Simulation summary

[r2SCAN] low-density amorphous InGaZnO₄ (5.53 g/cm³), O atom (bonded to 1 In, 1 Ga and 1 Zn; 2.73 Å from the defect) at an O vacancy (charge 0; the missing O was bonded to 1 Ga and 2 Zn; nearest metals Zn at 1.7 Å, Ga at 1.9 Å, Zn at 2.5 Å, Zn at 3.3 Å and Ga at 3.8 Å) (remark: not checked against measurements; a learned potential made the glass; it may ionize in a larger cell; with the core hole its sign may differ): initial-state ΔBE(O 1s) vs. the O mean in the defect-free film = -0.31 eV, initial-state contribution to the O 1s binding energy shift, referenced to the same atom with no defect present = -0.06 eV
[r2SCAN] amorphous In-Ga-Zn-O (In:Ga:Zn = 4:2:3), O atom (bonded to 2 In and 1 Zn; to 2 In and 2 Zn without the defect; 2.73 Å from the defect) at an O vacancy holding two H (charge +2; as one H on metal and a hydroxyl; the missing O was bonded to 3 In; nearest metals In at 2.1 Å, In at 2.5 Å, Zn at 2.8 Å, In at 2.9 Å and Zn at 3.4 Å) (remark: not checked against measurements; a learned potential made the glass; without the cell's charged background, about 0.2 eV higher per unit of positive charge; with the core hole its sign may differ): initial-state ΔBE(O 1s) vs. the O mean in the defect-free film = 0.01 eV, initial-state contribution to the O 1s binding energy shift, referenced to the same atom with no defect present = 0.09 eV